Simulation summary

| compound | symmetry | case | theory | remark | result |
|---|---|---|---|---|---|
| Sr2P | R-3m | - | DFT (LDA) | - | volume 39.2 Å³/atom |
| K2ThSnS4 | P2/m | - | PET-MAD-S 1.6+D3(BJ) (machine-learned potential) | - | volume 27.4 Å³/atom |
| KAgZn3O4 | Cm | +2.4% biaxial strain in the (010) plane | DFT-HSE06 | without LO-TO splitting | highest phonon wavenumber at q = 0 (without LO–TO splitting) 578 1/cm |
| In2PdNi | P4/mmm | - | DFT-PBEsol | - | mean density of states in a window of roughly ±0.2 eV centred on E_F 0.401 states/eV per atom; mean carrier speed at the Fermi energy 7.865 10⁵ m/s |
| Nb3CN2 | Amm2 | - | PBEsol+DMFT | - | maximum long-time d-shell magnetic moment in the paramagnetic phase 0.063 Bohr magnetons; largest instantaneous d-shell magnetic moment 1.630 Bohr magnetons; quasiparticle mass enhancement factor m*/m_b 1.064 |
| ScAu2AgGa2 | P-3m1 | - | MACE-MPA-0 (machine-learned potential) | - | elastic constant C44 17.25 GPa; Poisson's ratio (Voigt–Reuss–Hill average) 0.369; longitudinal sound speed in the polycrystalline material 3.380 km s⁻¹; shear sound speed (polycrystalline) 1.540 km s⁻¹; Debye temperature from elastic constants 196.9 K |
| BaCrF6 | R-3 | - | DFT-PBEsol | - | minimum optical phonon frequency ω_min at the Γ point (imaginary modes negative) 47.60 1/cm |
| TaZr2SiC4 | P3m1 | at 4.5 GPa | DFT-r2SCAN | - | a-axis lattice constant 3.472 Å; c-axis length 10.68 Å; ρ_calc 6.546 g cm⁻³; mean NN distance 2.001 Å; average Zr-site bond length (4 nearest neighbors) 2.154 Å |